Simulation summary

Compound & System & Functional & Remark & Result \\
\hline
Si(001)-(2×1)-Cl surface & reaction Ge2H6(g) + Cl* → GeH3* + GeH3Cl(g) (exchange with a surface group; the two bonds swap partners) at a surface Si atom, in-plane supercell area 2.36 nm² & transition-state theory on rev-vdW-DF2//r2SCAN+rVV10 & not checked against measurements & log10(rate/s⁻¹) per free site from the gas at 1 Torr, 400 °C -14.1; log10(rate/s⁻¹) per free site from the gas at 1 Torr, 600 °C -10.5; log10(rate/s⁻¹) per free site from the gas at 1 Torr, 800 °C -8.2; log10(rate/s⁻¹) per free site from the gas at 1 Torr, 1000 °C -6.6; log₁₀ of the first-order rate constant for reaction from the adsorbed state, in s⁻¹, at 400 °C -5.1 \\
2×1 reconstruction of the clean Si(001) surface & reaction SiH3Cl(g) → SiH2Cl* + H* (dissociative adsorption; SiH2Cl goes to the Ge atom and H to the Si atom) at the two atoms of one dimer (bare Si and bare Ge), in-plane supercell area 2.36 nm² & transition-state theory on rev-vdW-DF2//r2SCAN+rVV10 & r2SCAN+rVV10 missed its lab check on barriers & log10(rate/s⁻¹) per free site from the gas at 1 Torr, 400 °C 1.9; log10(rate/s⁻¹) per free site from the gas at 1 Torr, 600 °C 1.9; log10(rate/s⁻¹) per free site from the gas at 1 Torr, 800 °C 1.9; log10(rate/s⁻¹) per free site from the gas at 1 Torr, 1000 °C 2.0; log₁₀ of the first-order rate constant for reaction from the adsorbed state, in s⁻¹, at 400 °C 9.8; log₁₀ of the first-order rate constant for reaction from the adsorbed state, in s⁻¹, at 600 °C 10.4 \\